Relaxed structures from a DFT study of Ru substituting for Al at the coincidence interface of Al-terminated θ-CuAl2(001) with two sheets of graphene

They can include metastable forms and reference structures, such as a clean host or a free molecule. Learned potentials proposed many of the starting structures, and made any amorphous part.

A periodic cell (Al59C80Cu30Ru), relaxed in r2SCAN+rVV10 with the first 58 atoms held:
170
Lattice="5.9905 5.9905 0 -11.981 5.9905 0 -0.4196 -0.4196 19.7198" pbc="T T T"
C -1.664 1.918 14.944
C -3.055 2.309 14.935
C 0.729 2.502 14.941
C -0.66 2.914 14.92
C -5.859 3.106 14.927
C -7.25 3.51 14.918
C -1.061 4.307 14.917
C -2.451 4.716 14.936
C -7.655 4.902 14.927
C -9.041 5.315 14.938
C -0.06 5.302 14.94
C -5.254 5.507 14.93
C 3.722 5.499 14.941
C 2.335 5.91 14.925
C -2.864 6.102 14.932
C -4.254 6.506 14.918
C -9.45 6.704 14.92
C -10.842 7.105 14.925
C 1.934 7.302 14.92
C -8.452 7.706 14.935
C 0.545 7.71 14.938
C -4.659 7.897 14.932
C -6.044 8.309 14.936
C -2.257 8.504 14.942
C -8.843 9.097 14.944
C -6.454 9.7 14.917
C -7.846 10.1 14.92
C -5.459 10.701 14.94
C -1.261 0.516 14.996
C 1.737 3.51 14.996
C -3.456 3.708 14.985
C -4.858 4.113 14.963
C 1.332 4.911 14.953
C -6.648 5.902 14.963
C -11.84 6.102 14.953
C -0.46 6.701 14.998
C -1.862 7.109 14.981
C -7.053 7.305 14.985
C -3.652 8.898 14.981
C -4.059 10.301 14.998
Cu -1.098 0.675 17.244
Cu 1.895 3.673 17.244
Cu -3.961 3.789 17.232
Cu -6.971 6.799 17.232
Cu -0.973 6.787 17.231
Cu -3.974 9.788 17.231
Al -3.086 1.701 18.49
Al -6.033 2.825 18.484
Al -0.11 2.755 18.494
Al -7.935 4.728 18.484
Al -1.942 4.727 18.487
Al 3.975 4.66 18.494
Al -10.982 5.792 18.486
Al -4.933 5.828 18.483
Al 1.022 5.769 18.486
Al -9.06 7.675 18.49
Al -3.03 7.73 18.478
Al -6.034 8.819 18.487
Al 1.434 2.093 1.113
Al -1.535 3.206 1.084
Al -5.625 5.141 1.076
Al 0.332 5.13 1.106
Al -8.628 6.215 1.111
Al -2.643 6.23 1.103
Al 3.312 6.206 1.114
Al -4.531 8.119 1.104
Al 1.444 8.123 1.111
Al -7.554 9.224 1.09
Al -1.524 9.237 1.121
Al -5.635 11.097 1.104
Cu -3.577 4.165 2.246
Cu -6.595 7.186 2.25
Cu -0.617 1.146 2.292
Cu 2.362 4.155 2.296
Cu -0.607 7.191 2.301
Cu -3.572 10.156 2.301
Al -2.636 2.096 3.44
Al -1.564 5.112 3.447
Al -8.665 8.131 3.447
Al -5.657 9.201 3.445
Al -5.629 3.244 3.497
Al 0.347 3.165 3.491
Al -7.52 5.141 3.5
Al 4.379 5.12 3.491
Al -4.664 6.099 3.55
Al -10.559 6.164 3.493
Al 1.388 6.193 3.498
Al -2.713 8.051 3.474
Cu -3.523 4.079 4.63
Cu -6.687 7.242 4.637
Cu -0.608 1.122 4.692
Cu 2.336 4.167 4.7
Cu -0.667 7.117 4.684
Cu -3.651 10.098 4.682
Ru -5.832 4.923 5.587
Al -4.666 2.171 5.842
Al -1.531 3.168 5.826
Al -8.597 6.101 5.845
Al -2.733 6.162 5.781
Al -4.609 8.037 5.785
Al -7.601 9.233 5.837
Al 1.438 2.073 5.872
Al 0.304 5.114 5.87
Al 3.29 6.217 5.868
Al -1.573 9.196 5.852
Al -5.658 11.071 5.86
Cu -3.591 4.091 7.042
Cu -6.677 7.181 7.051
Cu -0.627 1.133 7.155
Cu 2.345 4.15 7.17
Cu -0.663 7.159 7.157
Cu -3.609 10.102 7.153
Al -4.728 6.037 7.844
Al -2.856 7.915 7.998
Al -2.701 2.095 8.108
Al -5.673 3.298 8.053
Al 0.211 3.279 8.078
Al 4.497 4.998 8.081
Al -7.483 5.107 8.065
Al -1.645 5.115 8.096
Al -10.528 6.182 8.122
Al 1.436 6.263 8.11
Al -8.707 8.031 8.097
Al -5.646 9.134 8.1
C -1.265 0.577 11.618
C -2.657 0.98 11.616
C 1.131 1.177 11.612
C -0.262 1.58 11.615
C 2.134 2.179 11.615
C -3.062 2.373 11.607
C -4.456 2.778 11.607
C -0.666 2.973 11.612
C -2.058 3.377 11.607
C -7.255 3.572 11.618
C 1.73 3.572 11.617
C -8.647 3.976 11.61
C 0.338 3.976 11.613
C -4.86 4.171 11.615
C 4.127 4.17 11.611
C -6.252 4.575 11.623
C 2.734 4.575 11.614
C -2.464 4.77 11.6
C -3.857 5.174 11.607
C 5.13 5.174 11.612
C -9.052 5.368 11.605
C -0.066 5.369 11.606
C -10.445 5.774 11.603
C -1.459 5.773 11.599
C -6.656 5.967 11.615
C 2.331 5.967 11.613
C -8.049 6.371 11.608
C 0.937 6.372 11.602
C -4.26 6.567 11.607
C -5.653 6.97 11.607
C -1.864 7.167 11.605
C -3.257 7.57 11.607
C -8.454 7.765 11.606
C 0.532 7.766 11.604
C -0.861 8.17 11.609
C -6.057 8.363 11.6
C -7.45 8.768 11.605
C -3.66 8.963 11.606
C -5.053 9.368 11.6
C -5.458 10.76 11.607
Cu -1.043 0.724 19.618
Cu 1.943 3.728 19.62
Cu -3.996 3.76 19.587
Cu -7 6.767 19.586
Cu -1.008 6.768 19.614
Cu -3.993 9.754 19.615

A periodic cell (Al59C80Cu30Ru), relaxed in r2SCAN+rVV10 with the first 58 atoms held:
170
Lattice="5.9905 5.9905 0 -11.981 5.9905 0 -0.4196 -0.4196 19.7198" pbc="T T T"
C -1.664 1.918 14.944
C -3.055 2.309 14.935
C 0.729 2.502 14.941
C -0.66 2.914 14.92
C -5.859 3.106 14.927
C -7.25 3.51 14.918
C -1.061 4.307 14.917
C -2.451 4.716 14.936
C -7.655 4.902 14.927
C -9.041 5.315 14.938
C -0.06 5.302 14.94
C -5.254 5.507 14.93
C 3.722 5.499 14.941
C 2.335 5.91 14.925
C -2.864 6.102 14.932
C -4.254 6.506 14.918
C -9.45 6.704 14.92
C -10.842 7.105 14.925
C 1.934 7.302 14.92
C -8.452 7.706 14.935
C 0.545 7.71 14.938
C -4.659 7.897 14.932
C -6.044 8.309 14.936
C -2.257 8.504 14.942
C -8.843 9.097 14.944
C -6.454 9.7 14.917
C -7.846 10.1 14.92
C -5.459 10.701 14.94
C -1.261 0.516 14.996
C 1.737 3.51 14.996
C -3.456 3.708 14.985
C -4.858 4.113 14.963
C 1.332 4.911 14.953
C -6.648 5.902 14.963
C -11.84 6.102 14.953
C -0.46 6.701 14.998
C -1.862 7.109 14.981
C -7.053 7.305 14.985
C -3.652 8.898 14.981
C -4.059 10.301 14.998
Cu -1.098 0.675 17.244
Cu 1.895 3.673 17.244
Cu -3.961 3.789 17.232
Cu -6.971 6.799 17.232
Cu -0.973 6.787 17.231
Cu -3.974 9.788 17.231
Al -3.086 1.701 18.49
Al -6.033 2.825 18.484
Al -0.11 2.755 18.494
Al -7.935 4.728 18.484
Al -1.942 4.727 18.487
Al 3.975 4.66 18.494
Al -10.982 5.792 18.486
Al -4.933 5.828 18.483
Al 1.022 5.769 18.486
Al -9.06 7.675 18.49
Al -3.03 7.73 18.478
Al -6.034 8.819 18.487
Al 1.432 2.112 1.11
Al -1.534 3.203 1.102
Al -5.628 5.128 1.093
Al 0.354 5.107 1.111
Al -8.636 6.235 1.074
Al -2.653 6.247 1.104
Al 3.34 6.193 1.125
Al -4.541 8.136 1.091
Al 1.468 8.114 1.086
Al -7.535 9.211 1.103
Al -1.526 9.224 1.112
Al -5.638 11.094 1.113
Cu -0.594 1.147 2.307
Cu 2.408 4.149 2.308
Cu -3.573 4.183 2.273
Cu -6.592 7.167 2.254
Cu -0.592 7.158 2.277
Cu -3.58 10.179 2.257
Al -7.523 5.116 3.438
Al -1.505 5.091 3.449
Al -2.598 2.101 3.464
Al -5.596 3.192 3.462
Al 0.407 3.156 3.524
Al 4.487 5.064 3.498
Al -10.529 6.195 3.469
Al -4.553 6.241 3.483
Al 1.479 6.169 3.466
Al -8.607 8.116 3.472
Al -2.655 8.136 3.487
Al -5.525 9.106 3.569
Cu -3.544 4.113 4.634
Cu -6.633 7.098 4.647
Cu -0.529 7.129 4.638
Cu -3.516 10.212 4.65
Cu -0.569 1.124 4.72
Cu 2.443 4.141 4.722
Ru -4.333 7.908 5.63
Al -4.485 2.077 5.799
Al -1.51 3.195 5.824
Al -5.552 5.133 5.785
Al 0.384 5.095 5.834
Al -8.628 6.217 5.839
Al -2.613 6.195 5.772
Al -7.459 9.142 5.822
Al -1.544 9.138 5.789
Al -5.564 11.032 5.82
Al 1.448 2.127 5.922
Al 3.401 6.159 5.927
Cu -3.555 4.142 7.065
Cu -6.589 7.051 7.085
Cu -0.561 7.138 7.072
Cu -3.467 10.165 7.083
Cu -0.567 1.141 7.203
Cu 2.436 4.145 7.211
Al -5.418 8.999 7.863
Al -7.296 4.892 8.021
Al 4.689 4.877 8.044
Al -4.484 6.244 8.003
Al -2.67 8.057 7.996
Al -2.66 2.102 8.098
Al 0.198 3.38 8.083
Al -10.451 6.186 8.099
Al 1.481 6.242 8.104
Al -8.607 8.035 8.098
Al -5.447 3.041 8.192
Al -1.663 5.246 8.172
C -1.203 0.61 11.61
C -2.595 1.013 11.61
C 1.193 1.21 11.605
C -0.2 1.614 11.609
C 2.195 2.213 11.607
C -3 2.406 11.608
C -4.394 2.812 11.61
C -0.604 3.006 11.611
C -1.997 3.41 11.609
C -7.194 3.606 11.622
C 1.792 3.605 11.611
C -8.586 4.009 11.614
C 0.399 4.01 11.612
C -4.798 4.205 11.618
C 4.188 4.204 11.602
C -6.191 4.609 11.624
C 2.796 4.608 11.607
C -2.402 4.803 11.607
C -3.795 5.208 11.615
C 5.192 5.207 11.603
C -8.99 5.402 11.603
C -0.004 5.402 11.611
C -10.383 5.807 11.597
C -1.398 5.807 11.607
C -6.594 6.001 11.615
C 2.393 6 11.607
C -7.987 6.405 11.604
C 0.999 6.405 11.605
C -4.199 6.601 11.619
C -5.591 7.005 11.613
C -1.803 7.201 11.618
C -3.195 7.604 11.622
C -8.392 7.798 11.599
C 0.593 7.799 11.609
C -0.8 8.204 11.617
C -5.995 8.397 11.603
C -7.388 8.802 11.6
C -3.599 8.996 11.616
C -4.992 9.401 11.604
C -5.396 10.793 11.601
Cu -1.037 0.725 19.619
Cu 1.956 3.725 19.62
Cu -3.993 3.769 19.607
Cu -6.996 6.759 19.588
Cu -1.007 6.76 19.612
Cu -3.993 9.756 19.59

A periodic cell (Al59C80Cu30Ru), relaxed in r2SCAN+rVV10 with the first 58 atoms held:
170
Lattice="5.9905 5.9905 0 -11.981 5.9905 0 -0.4196 -0.4196 19.7198" pbc="T T T"
C -1.664 1.918 14.944
C -3.055 2.309 14.935
C 0.729 2.502 14.941
C -0.66 2.914 14.92
C -5.859 3.106 14.927
C -7.25 3.51 14.918
C -1.061 4.307 14.917
C -2.451 4.716 14.936
C -7.655 4.902 14.927
C -9.041 5.315 14.938
C -0.06 5.302 14.94
C -5.254 5.507 14.93
C 3.722 5.499 14.941
C 2.335 5.91 14.925
C -2.864 6.102 14.932
C -4.254 6.506 14.918
C -9.45 6.704 14.92
C -10.842 7.105 14.925
C 1.934 7.302 14.92
C -8.452 7.706 14.935
C 0.545 7.71 14.938
C -4.659 7.897 14.932
C -6.044 8.309 14.936
C -2.257 8.504 14.942
C -8.843 9.097 14.944
C -6.454 9.7 14.917
C -7.846 10.1 14.92
C -5.459 10.701 14.94
C -1.261 0.516 14.996
C 1.737 3.51 14.996
C -3.456 3.708 14.985
C -4.858 4.113 14.963
C 1.332 4.911 14.953
C -6.648 5.902 14.963
C -11.84 6.102 14.953
C -0.46 6.701 14.998
C -1.862 7.109 14.981
C -7.053 7.305 14.985
C -3.652 8.898 14.981
C -4.059 10.301 14.998
Cu -1.098 0.675 17.244
Cu 1.895 3.673 17.244
Cu -3.961 3.789 17.232
Cu -6.971 6.799 17.232
Cu -0.973 6.787 17.231
Cu -3.974 9.788 17.231
Al -3.086 1.701 18.49
Al -6.033 2.825 18.484
Al -0.11 2.755 18.494
Al -7.935 4.728 18.484
Al -1.942 4.727 18.487
Al 3.975 4.66 18.494
Al -10.982 5.792 18.486
Al -4.933 5.828 18.483
Al 1.022 5.769 18.486
Al -9.06 7.675 18.49
Al -3.03 7.73 18.478
Al -6.034 8.819 18.487
Al 1.446 2.097 1.08
Al -1.545 3.218 1.104
Al -5.639 5.141 1.091
Al 0.338 5.119 1.112
Al -8.621 6.221 1.101
Al -2.643 6.238 1.087
Al 3.339 6.191 1.1
Al -4.539 8.134 1.113
Al 1.476 8.104 1.103
Al -7.545 9.219 1.102
Al -1.543 9.235 1.11
Al -5.648 11.102 1.111
Cu -0.596 1.171 2.263
Cu 2.384 4.147 2.263
Cu -3.597 4.171 2.272
Cu -6.591 7.189 2.295
Cu -0.584 7.183 2.278
Cu -3.603 10.176 2.298
Al 0.339 3.22 3.448
Al -5.663 3.254 3.45
Al -2.628 2.101 3.492
Al -7.585 5.178 3.508
Al -1.573 5.157 3.462
Al -10.557 6.211 3.469
Al -4.58 6.239 3.457
Al 1.468 6.191 3.492
Al -8.633 8.131 3.467
Al -2.663 8.16 3.46
Al -5.68 9.263 3.487
Al 4.332 5.219 3.574
Cu -3.623 4.229 4.633
Cu -0.654 7.207 4.64
Cu -0.552 1.236 4.655
Cu 2.327 4.107 4.656
Cu -6.61 7.211 4.705
Cu -3.63 10.184 4.71
Ru 3.137 6.406 5.636
Al -4.557 2.145 5.774
Al 1.442 2.119 5.848
Al -1.614 3.21 5.791
Al -5.661 5.144 5.814
Al 0.368 5.199 5.799
Al -2.684 6.26 5.801
Al -1.566 9.239 5.83
Al -7.604 9.281 5.82
Al -5.708 11.172 5.816
Al -8.633 6.213 5.902
Al -4.585 8.161 5.907
Cu -0.59 1.285 7.093
Cu -3.61 4.198 7.062
Cu 2.286 4.155 7.098
Cu -0.621 7.199 7.078
Cu -6.61 7.2 7.18
Cu -3.616 10.178 7.189
Al 4.247 5.317 7.859
Al -2.695 2.092 8.007
Al 0.123 3.442 8.034
Al 1.483 6.27 8.012
Al -5.855 9.438 8.036
Al -7.384 4.979 8.069
Al -4.53 6.226 8.092
Al -10.558 6.267 8.099
Al -8.712 8.111 8.088
Al -2.686 8.077 8.085
Al -5.515 3.117 8.157
Al -1.714 5.297 8.193
C -1.266 0.638 11.616
C -2.659 1.042 11.618
C 1.129 1.239 11.609
C -0.263 1.642 11.612
C 2.132 2.241 11.611
C -3.063 2.434 11.614
C -4.457 2.84 11.616
C -0.667 3.034 11.611
C -2.06 3.438 11.611
C -7.257 3.634 11.628
C 1.729 3.634 11.614
C -8.649 4.038 11.618
C 0.336 4.038 11.613
C -4.861 4.233 11.624
C 4.125 4.233 11.61
C -6.254 4.637 11.63
C 2.733 4.637 11.614
C -2.465 4.831 11.609
C -3.858 5.236 11.619
C 5.128 5.236 11.611
C -9.053 5.431 11.607
C -0.067 5.43 11.613
C -10.447 5.835 11.602
C -1.461 5.835 11.61
C -6.658 6.029 11.62
C 2.329 6.029 11.615
C -8.051 6.433 11.608
C 0.936 6.433 11.611
C -4.262 6.629 11.621
C -5.655 7.033 11.616
C -1.866 7.229 11.622
C -3.258 7.632 11.625
C -8.455 7.827 11.604
C 0.531 7.827 11.615
C -0.862 8.232 11.622
C -6.059 8.426 11.606
C -7.452 8.831 11.605
C -3.662 9.025 11.618
C -5.055 9.429 11.606
C -5.46 10.822 11.606
Cu -1.039 0.733 19.601
Cu 1.947 3.728 19.6
Cu -4 3.762 19.606
Cu -6.998 6.767 19.605
Cu -1.002 6.766 19.612
Cu -4.001 9.758 19.609

A periodic cell (Al59C80Cu30Ru), relaxed in r2SCAN+rVV10 with the first 58 atoms held:
170
Lattice="5.9905 5.9905 0 -11.981 5.9905 0 -0.4196 -0.4196 19.7198" pbc="T T T"
C -1.664 1.918 14.944
C -3.055 2.309 14.935
C 0.729 2.502 14.941
C -0.66 2.914 14.92
C -5.859 3.106 14.927
C -7.25 3.51 14.918
C -1.061 4.307 14.917
C -2.451 4.716 14.936
C -7.655 4.902 14.927
C -9.041 5.315 14.938
C -0.06 5.302 14.94
C -5.254 5.507 14.93
C 3.722 5.499 14.941
C 2.335 5.91 14.925
C -2.864 6.102 14.932
C -4.254 6.506 14.918
C -9.45 6.704 14.92
C -10.842 7.105 14.925
C 1.934 7.302 14.92
C -8.452 7.706 14.935
C 0.545 7.71 14.938
C -4.659 7.897 14.932
C -6.044 8.309 14.936
C -2.257 8.504 14.942
C -8.843 9.097 14.944
C -6.454 9.7 14.917
C -7.846 10.1 14.92
C -5.459 10.701 14.94
C -1.261 0.516 14.996
C 1.737 3.51 14.996
C -3.456 3.708 14.985
C -4.858 4.113 14.963
C 1.332 4.911 14.953
C -6.648 5.902 14.963
C -11.84 6.102 14.953
C -0.46 6.701 14.998
C -1.862 7.109 14.981
C -7.053 7.305 14.985
C -3.652 8.898 14.981
C -4.059 10.301 14.998
Cu -1.098 0.675 17.244
Cu 1.895 3.673 17.244
Cu -3.961 3.789 17.232
Cu -6.971 6.799 17.232
Cu -0.973 6.787 17.231
Cu -3.974 9.788 17.231
Al -3.086 1.701 18.49
Al -6.033 2.825 18.484
Al -0.11 2.755 18.494
Al -7.935 4.728 18.484
Al -1.942 4.727 18.487
Al 3.975 4.66 18.494
Al -10.982 5.792 18.486
Al -4.933 5.828 18.483
Al 1.022 5.769 18.486
Al -9.06 7.675 18.49
Al -3.03 7.73 18.478
Al -6.034 8.819 18.487
Al 1.448 2.098 1.118
Al -1.558 3.229 1.104
Al -5.639 5.136 1.089
Al 0.332 5.133 1.115
Al -8.623 6.221 1.086
Al -2.632 6.227 1.098
Al 3.321 6.213 1.101
Al -4.523 8.117 1.071
Al 1.449 8.135 1.114
Al -7.549 9.222 1.104
Al -1.538 9.239 1.108
Al -5.652 11.109 1.115
Cu -6.577 7.185 2.247
Cu -0.609 1.187 2.295
Cu -3.606 4.192 2.292
Cu 2.373 4.161 2.293
Cu -0.604 7.196 2.296
Cu -3.598 10.165 2.251
Al -5.652 9.236 3.428
Al -2.673 2.179 3.473
Al -5.686 3.283 3.48
Al 0.309 3.253 3.471
Al -1.599 5.184 3.507
Al 4.395 5.161 3.488
Al -10.525 6.207 3.496
Al -4.569 6.223 3.455
Al 1.402 6.246 3.471
Al -8.625 8.105 3.495
Al -2.647 8.146 3.455
Al -7.648 5.243 3.557
Cu -6.545 7.248 4.634
Cu -3.665 10.118 4.64
Cu -0.67 1.222 4.665
Cu -3.64 4.208 4.702
Cu 2.346 4.238 4.661
Cu -0.63 7.225 4.703
Ru -8.849 6.432 5.618
Al 1.417 2.155 5.802
Al -5.72 5.195 5.795
Al 0.312 5.165 5.842
Al 3.287 6.274 5.831
Al -4.551 8.126 5.813
Al -7.612 9.217 5.806
Al -1.615 9.298 5.81
Al -5.626 11.199 5.814
Al -4.6 2.188 5.907
Al -1.585 3.261 5.855
Al -2.659 6.231 5.884
Cu -0.634 1.22 7.117
Cu 2.367 4.21 7.105
Cu -6.594 7.279 7.056
Cu -3.691 10.169 7.066
Cu -3.64 4.208 7.178
Cu -0.64 7.233 7.176
Al -7.75 5.349 7.868
Al -5.874 3.479 8.026
Al -10.501 6.269 8.03
Al -8.687 8.084 8.017
Al -2.714 2.105 8.108
Al 0.378 3.212 8.127
Al -1.475 5.064 8.095
Al 4.377 5.197 8.127
Al -4.596 6.285 8.078
Al 1.436 6.254 8.12
Al -2.753 8.127 8.064
Al -5.768 9.347 8.055
C -1.157 0.457 11.622
C -0.154 1.461 11.62
C -2.955 2.254 11.607
C -4.348 2.659 11.604
C -0.558 2.853 11.615
C -1.951 3.258 11.608
C -7.148 3.453 11.61
C 1.838 3.452 11.623
C 0.446 3.857 11.618
C -4.752 4.052 11.608
C -6.145 4.456 11.611
C 2.842 4.456 11.62
C -2.356 4.65 11.605
C -3.749 5.055 11.608
C -8.945 5.25 11.606
C 0.041 5.25 11.612
C -10.338 5.654 11.611
C -1.352 5.654 11.605
C -6.549 5.848 11.608
C 2.438 5.848 11.615
C -7.942 6.253 11.607
C 1.044 6.253 11.605
C -4.152 6.448 11.61
C -5.546 6.852 11.604
C 3.441 6.851 11.618
C -10.742 7.048 11.62
C -1.757 7.048 11.611
C -3.149 7.451 11.614
C -8.347 7.646 11.614
C 0.639 7.647 11.604
C -9.739 8.05 11.623
C -0.753 8.051 11.608
C -5.95 8.245 11.602
C -7.343 8.649 11.611
C -3.553 8.844 11.608
C -4.947 9.249 11.603
C -2.55 9.848 11.607
C -7.747 10.042 11.619
C -5.351 10.642 11.613
C -6.744 11.045 11.621
Cu -1.04 0.736 19.625
Cu 1.946 3.728 19.623
Cu -4.003 3.771 19.604
Cu -6.994 6.769 19.586
Cu -1.007 6.769 19.609
Cu -4.002 9.755 19.588

A periodic cell (Al59C80Cu30Ru), relaxed in r2SCAN+rVV10 with the first 58 atoms held:
170
Lattice="5.9905 5.9905 0 -11.981 5.9905 0 -0.4196 -0.4196 19.7198" pbc="T T T"
C -1.664 1.918 14.944
C -3.055 2.309 14.935
C 0.729 2.502 14.941
C -0.66 2.914 14.92
C -5.859 3.106 14.927
C -7.25 3.51 14.918
C -1.061 4.307 14.917
C -2.451 4.716 14.936
C -7.655 4.902 14.927
C -9.041 5.315 14.938
C -0.06 5.302 14.94
C -5.254 5.507 14.93
C 3.722 5.499 14.941
C 2.335 5.91 14.925
C -2.864 6.102 14.932
C -4.254 6.506 14.918
C -9.45 6.704 14.92
C -10.842 7.105 14.925
C 1.934 7.302 14.92
C -8.452 7.706 14.935
C 0.545 7.71 14.938
C -4.659 7.897 14.932
C -6.044 8.309 14.936
C -2.257 8.504 14.942
C -8.843 9.097 14.944
C -6.454 9.7 14.917
C -7.846 10.1 14.92
C -5.459 10.701 14.94
C -1.261 0.516 14.996
C 1.737 3.51 14.996
C -3.456 3.708 14.985
C -4.858 4.113 14.963
C 1.332 4.911 14.953
C -6.648 5.902 14.963
C -11.84 6.102 14.953
C -0.46 6.701 14.998
C -1.862 7.109 14.981
C -7.053 7.305 14.985
C -3.652 8.898 14.981
C -4.059 10.301 14.998
Cu -1.098 0.675 17.244
Cu 1.895 3.673 17.244
Cu -3.961 3.789 17.232
Cu -6.971 6.799 17.232
Cu -0.973 6.787 17.231
Cu -3.974 9.788 17.231
Al -3.086 1.701 18.49
Al -6.033 2.825 18.484
Al -0.11 2.755 18.494
Al -7.935 4.728 18.484
Al -1.942 4.727 18.487
Al 3.975 4.66 18.494
Al -10.982 5.792 18.486
Al -4.933 5.828 18.483
Al 1.022 5.769 18.486
Al -9.06 7.675 18.49
Al -3.03 7.73 18.478
Al -6.034 8.819 18.487
Al 1.454 2.109 1.112
Al -1.555 3.224 1.091
Al -5.64 5.122 1.102
Al 0.35 5.109 1.1
Al -8.614 6.23 1.11
Al -2.635 6.237 1.103
Al 3.33 6.222 1.112
Al -4.524 8.125 1.101
Al 1.457 8.137 1.112
Al -7.536 9.203 1.094
Al -1.538 9.218 1.095
Al -5.655 11.112 1.092
Cu -3.597 10.184 2.248
Cu -0.599 1.192 2.288
Cu -3.604 4.194 2.295
Cu 2.415 4.171 2.295
Cu -6.566 7.156 2.296
Cu -0.578 7.163 2.255
Al -1.523 5.145 3.445
Al 1.479 6.203 3.449
Al -10.542 6.251 3.437
Al -5.614 9.234 3.444
Al -2.621 2.182 3.486
Al -5.649 3.214 3.502
Al 0.401 3.216 3.489
Al -7.538 5.111 3.498
Al 4.436 5.168 3.488
Al -4.468 6.292 3.47
Al -8.573 8.143 3.495
Al -2.514 8.245 3.556
Cu -0.496 7.102 4.644
Cu -3.655 10.261 4.63
Cu -0.592 1.226 4.684
Cu -3.53 4.243 4.674
Cu 2.451 4.177 4.7
Cu -6.517 7.227 4.679
Ru -1.349 9.421 5.603
Al -4.577 2.251 5.846
Al -1.522 3.268 5.846
Al -5.607 5.149 5.844
Al 0.416 5.11 5.844
Al -8.509 6.179 5.839
Al -2.574 6.304 5.786
Al -4.45 8.18 5.779
Al -5.652 11.166 5.82
Al 1.502 2.126 5.861
Al 3.354 6.274 5.867
Al -7.493 9.227 5.869
Cu -3.591 10.248 7.042
Cu -0.569 1.225 7.143
Cu -3.574 4.242 7.142
Cu -0.506 7.159 7.059
Cu 2.452 4.199 7.172
Cu -6.525 7.186 7.152
Al -2.464 8.296 7.843
Al -7.496 5.055 8.048
Al -4.339 6.421 7.999
Al -2.635 2.182 8.118
Al -5.687 3.248 8.062
Al 0.302 3.342 8.078
Al 4.588 5.071 8.075
Al -1.535 5.197 8.097
Al -10.494 6.24 8.113
Al 1.538 6.321 8.094
Al -8.638 8.061 8.099
Al -5.535 9.224 8.097
C -1.201 0.554 11.618
C -2.594 0.958 11.617
C -0.198 1.558 11.616
C -2.998 2.351 11.608
C -4.392 2.756 11.609
C -0.602 2.951 11.613
C -1.995 3.355 11.607
C -7.191 3.55 11.623
C 1.794 3.55 11.617
C -8.584 3.954 11.615
C 0.401 3.954 11.613
C -4.796 4.149 11.614
C -6.189 4.553 11.623
C 2.798 4.553 11.614
C -2.4 4.747 11.601
C -3.793 5.152 11.605
C -8.988 5.346 11.608
C -0.003 5.347 11.607
C -10.382 5.751 11.606
C -1.396 5.752 11.6
C -6.592 5.945 11.614
C 2.394 5.945 11.613
C -7.985 6.349 11.608
C 1 6.35 11.604
C -4.197 6.545 11.604
C -5.59 6.949 11.605
C -10.787 7.145 11.614
C -1.801 7.145 11.61
C -3.193 7.549 11.61
C -8.39 7.743 11.606
C 0.595 7.744 11.608
C -9.784 8.148 11.616
C -0.797 8.148 11.615
C -5.994 8.341 11.6
C -7.387 8.746 11.605
C -3.596 8.941 11.61
C -4.99 9.345 11.601
C -7.791 10.139 11.611
C -5.395 10.739 11.609
C -6.787 11.143 11.614
Cu -1.04 0.739 19.616
Cu 1.958 3.731 19.62
Cu -4.003 3.768 19.61
Cu -6.992 6.758 19.608
Cu -0.998 6.761 19.592
Cu -3.998 9.763 19.59
